DFT results

When ZnSc2N2F2 in F-43m is calculated with SevenNet-0 (machine-learned potential), the bulk modulus is 107 GPa.
We ran PET-OMat-S (machine-learned potential) on the point defect Ti_{Ta}^{0} in TiTaRe2 in Fm-3m (32-atom cell, chemical potentials of the pure elements) and found that its ΔE_f is 0.2 eV.
When a nanosheet of Bi3SbSe3Te3 in Pm (2 ML) is calculated with LDA, the reciprocal of the direction-averaged inverse hole effective mass is 0.277 m_e.
When the point defect Pb_{Ge} in a sheet of germanium selenide (GeSe) (1 in every 16 substituted) is calculated with PBEsol, the substitution energy E_sub is -0.3 eV.
We ran r²SCAN on the PtPdSi2 (100) surface in Pmn21 (5.3 Å slab) (remark: doubtful: it includes the strain energy of another functional's geometry) and found that its γ_surf is 1.5 J m-2.
We ran PBEsol on Cd substituting for Tl in TlPF6 in R-3m (under -1% of biaxial strain in the (0001) plane (on the ordered crystal's own axes), 1 in 4) and found that its unit-cell parameter a is 5.297 Å, its c is 14.60 Å, its ⟨d⟩ from the doped site to its 12 NNs is 3.030 Å and its ΔV/V (per-atom volumes) is -1.138 %.
When the rhombohedral antimony (11-20) surface (8.8 Å slab) is calculated with PBE, the γ_surf is 0.3 J m-2.
When W2MoS5Te in Cm is calculated with r2SCAN+D3(BJ), the unit-cell parameter a is 13.01 Å, the b-axis length is 3.233 Å and the c is 9.915 Å.
When TiNbCN in R3m is calculated with optB86b-vdW, the D(E) averaged from about 0.4 eV below to about 0.4 eV above E_F is 0.349 states/eV per atom.
We ran PBE on ordered ScAl0.5Ga0.5O3 in R3 and found that its effective mass of electrons is 0.61 m_e.
We ran PBE+D3(BJ) on the point defect S_{P} in 2H-aluminum phosphide (1 in every 18 substituted) (remark: doubtful: it includes the strain energy of another functional's geometry) and found that its substitution energy E_sub is 0.4 eV.
When the In3P2As (11-20) surface in P3m1 (6.4 Å slab) is calculated with PBE, the γ_surf is 0.6 J m-2.